With r2SCAN, we obtain for the (20-1) surface of Mn3PdP4 (P21/m) a vacuum work function of 5.04 eV.

With HSE06, we obtain for GaAl2V3O12 (gallium aluminum vanadium oxide) (I-4) a theoretical density of 2.07 g/cm³ and an E_compound − E_competing phases of 1 meV/atom.